First-principles data

According to PBEsol, HfWTi2O8 (#25) has an a of 3.963 Å, a b of 6.403 Å and a lattice parameter c of 8.167 Å. According to PBE, TaWMo (#156) has an a of 4.537 Å, a lattice parameter c of 2.796 Å, a volumetric mass density of 15.35 g cm⁻³, a ⟨d_NN⟩ of 2.769 Å and a mean bond length at the W site for 8-fold coordination of 2.785 Å. According to r2SCAN, N_O in calcite-type ScBO3 (#167) (x_N = 16.7%) has an a of 4.818 Å, a lattice parameter c of 15.47 Å, a d_avg (doped site to nearest atom) of 1.441 Å and a relative change in volume per atom of 2.456 %. According to LDA, Sn substituting for Ge in GeSiO4 (I41md) (1 in 6) has an a of 6.094 Å, a lattice parameter c of 5.608 Å, a ⟨d_NN⟩ (dopant site, 6-fold coordination) of 1.983 Å and a relative change in volume per atom of 2.706 %. At the PBEsol level, N_O (next to 3 Rh) in RhIrO4 (#31) (x_N = 6.25%) shows an a of 3.121 Å, a b of 8.957 Å, a lattice parameter c of 4.486 Å, a ⟨d_NN⟩ (dopant site, 3-fold coordination) of 1.897 Å and a relative change in volume per atom of 0.161 %. At the PBEsol level, Hg3S2Se (#8) shows an a of 7.296 Å, a b of 12.64 Å, a lattice parameter c of 7.307 Å, a volumetric mass density of 7.787 g cm⁻³, a ⟨d_NN⟩ of 2.559 Å and a β angle of the conventional unit cell of 109.5 deg. At the PBE level, Sb substituting for Sn in CdSnP2 (R3m) (1 in 7) shows an a of 4.252 Å, a lattice parameter c of 20.45 Å, a ⟨d_NN⟩ (dopant site, 4-fold coordination) of 2.668 Å and a relative change in volume per atom of 0.662 %. According to PBE, Cd_In in CuPt-type In0.5Ga0.5P (1 out of 7) has an a of 4.035 Å, a lattice parameter c of 20.04 Å, a ⟨d_NN⟩ (dopant site, 4-fold coordination) of 2.531 Å and a relative change in volume per atom of -0.380 %. When LiAlO2 (P41212) is measured, a = 5.169, c = 6.268 Å (γ). At the PBE level, tetragonal γ-LiAlO2 shows an a of 5.228 Å and a lattice parameter c of 6.303 Å. At the PBE level, Hg substituting for Cu in CuZn2InSe4 (I-42m) (1 in 4) shows an a of 5.874 Å, a lattice parameter c of 11.77 Å, a ⟨d_NN⟩ (dopant site, 4-fold coordination) of 2.702 Å and a relative change in volume per atom of 3.432 %. At the r2SCAN level, Ru_Ir (next to 3 Ga and 6 Th) in ThIrGa (#157) (1 out of 9) shows an a of 7.205 Å, a lattice parameter c of 4.100 Å, a ⟨d_NN⟩ (dopant site, 9-fold coordination) of 2.921 Å and a relative change in volume per atom of -0.312 %. At the PBEsol level, N substituting for O (site 9 of 10) in Ta2NbVO10 (Pm) (10% N) shows an a of 3.862 Å, a b of 3.792 Å, a lattice parameter c of 12.79 Å, a ⟨d_NN⟩ (dopant site, 2-fold coordination) of 1.863 Å and a relative change in volume per atom of 0.097 %. At the r2SCAN level, Hf_Ti (site 2 of 2) in WTi3C4 (#166) (1 out of 12) shows an a of 3.075 Å, a lattice parameter c of 30.23 Å, a ⟨d_NN⟩ (dopant site, 6-fold coordination) of 2.226 Å and a relative change in volume per atom of 1.479 %. According to PBE, Cd_Cu in KCuZrS3 (#63) (1 out of 6) has an a of 3.770 Å, a b of 14.43 Å, a lattice parameter c of 9.922 Å, a ⟨d_NN⟩ (dopant site, 4-fold coordination) of 2.478 Å and a relative change in volume per atom of 1.980 %. According to PBE, C_B in AlB2-type YB2 (#191) (doped at 1 in 16, biaxially strained by -1% in the (0001) plane) has an a of 3.263 Å, a lattice parameter c of 3.868 Å, a ⟨d_NN⟩ (dopant site, 3-fold coordination) of 1.857 Å and a relative change in volume per atom of -0.171 %. According to PBEsol, Bi_Mn in MgMnSeTe (#6) (1 out of 8) has an a of 6.940 Å, a b of 3.966 Å, a lattice parameter c of 6.948 Å, a ⟨d_NN⟩ (dopant site, 6-fold coordination) of 2.960 Å and a relative change in volume per atom of 2.783 %. At the PBEsol level, TiNbNi2Al4 (#25) shows an a of 2.868 Å, a b of 4.371 Å, a lattice parameter c of 9.086 Å, a volumetric mass density of 5.337 g cm⁻³, a ⟨d_NN⟩ of 2.544 Å and a mean bond length at the Nb site for 14-fold coordination of 2.805 Å. According to PBEsol, wurtzite MgO (P63mc) has an a of 3.301 Å and a lattice parameter c of 5.016 Å. At the PBEsol level, N_O in K2TaSbO6 (#225) (1 out of 24) shows an a of 7.968 Å, a ⟨d_NN⟩ (dopant site, 2-fold coordination) of 1.997 Å and a relative change in volume per atom of 0.622 %. According to PBEsol, CoNi2Si6 (#164) has an a of 3.765 Å, a lattice parameter c of 9.329 Å, a volumetric mass density of 5.000 g cm⁻³, a ⟨d_NN⟩ of 2.292 Å and a minimum distance between any two atoms of 2.269 Å. At the PBEsol level, GeSi2 (C2/m) shows an a of 20.27 Å, a b of 3.899 Å and a lattice parameter c of 6.759 Å. At the PBEsol level, MgZnO2 (P3m1) shows an a of 3.265 Å and a lattice parameter c of 15.42 Å. According to PBE, Si4CGe3 (#38) has an a of 3.755 Å, a b of 7.532 Å and a lattice parameter c of 10.64 Å. When NaTlO2 (R-3m) is measured, a = 3.35, c = 16.5 Å (α-NaFeO2 type). At the r2SCAN level, NaTlO2 (R-3m) shows an a of 3.370 Å and a lattice parameter c of 16.38 Å. At the PBEsol level, a (11-20) film of In2PAs (about 10 Å thick ({110} on the underlying cubic axes)) shows an a of 6.773 Å, a b of 6.851 Å, a ⟨d_NN⟩ of 2.688 Å and a separation of the outermost nuclei along the surface normal of 7.723 Å. At the PBEsol level, ZrTaC2 (P-3m1) shows an a of 3.217 Å and a lattice parameter c of 15.76 Å. At the PBEsol level, Ti4InAlC2 (#187) (-1.5% biaxial strain in the (0001) plane) shows an a of 3.029 Å and a lattice parameter c of 13.91 Å. According to PBE+D3(BJ), Ta2W2Se7Te (#156) has an a of 3.379 Å and a lattice parameter c of 25.60 Å. According to PBEsol, F_O (next to 6 Mg) in ordered Mg0.6Zn0.4O (#166) (x_F = 6.67%) has an a of 3.031 Å, a lattice parameter c of 37.01 Å, a ⟨d_NN⟩ (dopant site, 6-fold coordination) of 2.254 Å and a relative change in volume per atom of 3.364 %. At the PBE level, Ga5AlAs6 (#8) shows an a of 7.057 Å, a b of 12.22 Å, a lattice parameter c of 7.056 Å, a volumetric mass density of 4.775 g cm⁻³, a ⟨d_NN⟩ of 2.491 Å and a β angle of the conventional unit cell of 109.5 deg. At the r2SCAN level, TaVO5 (P21/m) shows an a of 3.916 Å, a b of 3.722 Å, a lattice parameter c of 12.40 Å, a volumetric mass density of 5.732 g cm⁻³, a ⟨d_NN⟩ of 1.796 Å and a β angle of the conventional unit cell of 90.08 deg. According to LDA, N_O (site 1 of 8) in HfZrTi2O8 (#6) (x_N = 12.5%) has an a of 6.251 Å, a b of 3.869 Å, a lattice parameter c of 9.056 Å, a ⟨d_NN⟩ (dopant site, 3-fold coordination) of 2.042 Å and a relative change in volume per atom of 1.730 %.